Calculated properties

Within r2SCAN, LaGdOs2P2O2 (P4mm) is found to have a mean Bader charge (La) of 2.01 e, a mean Bader charge (Gd) of 2.05 e, a mean Bader charge (Os) of -0.25 e, a mean Bader charge (P) of -0.43 e and a mean Bader charge (O) of -1.36 e.
La3Rh (Pnma) was studied in r2SCAN, where its mean Bader charge (La) equals 0.66 e and its mean Bader charge (Rh) equals -1.98 e.
Within r²SCAN+rVV10, TlTmCdCl6 (P-31c) is found to have a mean Bader charge (Tl) of 0.80 e, a mean Bader charge (Tm) of 2.14 e, a mean Bader charge (Cd) of 1.24 e and a mean Bader charge (Cl) of -0.69 e.
Sr2Ir3CuGa4 (P-4m2) was studied in r2SCAN, where its mean Bader charge (Sr) equals 1.41 e, its mean Bader charge (Ir) equals -1.36 e, its mean Bader charge (Cu) equals -0.15 e and its mean Bader charge (Ga) equals 0.36 e.
Within r2SCAN, Y6InS4 (Cmcm) is found to have a mean Bader charge (Y) of 1.56 e, a mean Bader charge (In) of -2.19 e and a mean Bader charge (S) of -1.74 e.
Ti3Pd4Sn (Pmma) was studied in r2SCAN, where its mean Bader charge (Ti) equals 1.32 e, its mean Bader charge (Pd) equals -1.04 e and its mean Bader charge (Sn) equals 0.19 e.
TiTaMo4 (Cmmm) was studied in r2SCAN, where its mean Bader charge (Ti) equals 1.22 e, its mean Bader charge (Ta) equals 0.37 e and its mean Bader charge (Mo) equals -0.40 e.
Within r2SCAN, V5CrFe2 (I4/mmm) is found to have a mean Bader charge (V) of 0.45 e, a mean Bader charge (Cr) of -0.49 e and a mean Bader charge (Fe) of -0.88 e.
Ba2La2Cu2Fe2O11 (P4mm) was studied in r²SCAN+U, where its mean Bader charge (Ba) equals 1.55 e, its mean Bader charge (La) equals 2.19 e, its mean Bader charge (Cu) equals 1.20 e, its mean Bader charge (Fe) equals 1.85 e and its mean Bader charge (O) equals -1.23 e.
Within r2SCAN, Ta3Ru2 (P4/mmm) is found to have a mean Bader charge (Ta) of 0.81 e and a mean Bader charge (Ru) of -1.21 e.
Within r2SCAN, BaAl2 (Imma) is found to have a mean Bader charge (Ba) of 1.07 e and a mean Bader charge (Al) of -0.53 e.
Within r²SCAN+U, SrCo2(AsO4)2 (R-3) is found to have a mean Bader charge (Sr) of 1.71 e, a mean Bader charge (Co) of 1.45 e, a mean Bader charge (As) of 2.76 e and a mean Bader charge (O) of -1.27 e.
Within r2SCAN, Ti2RuAl3 (P63/mmc) is found to have a mean Bader charge (Ti) of 1.18 e, a mean Bader charge (Ru) of -4.35 e and a mean Bader charge (Al) of 0.66 e.
Within r²SCAN+rVV10, Rb2LaPuSe4 (P2/m) is found to have a mean Bader charge (Rb) of 0.79 e, a mean Bader charge (La) of 1.85 e, a mean Bader charge (Pu) of 1.76 e and a mean Bader charge (Se) of -1.30 e.
Within r2SCAN, Co5Al4Si (P4/mmm) is found to have a mean Bader charge (Co) of -1.72 e, a mean Bader charge (Al) of 2.06 e and a mean Bader charge (Si) of 0.38 e.
Within r²SCAN+rVV10, Sc3Bi2Te (Fddd) is found to have a mean Bader charge (Sc) of 1.55 e, a mean Bader charge (Bi) of -1.60 e and a mean Bader charge (Te) of -1.43 e.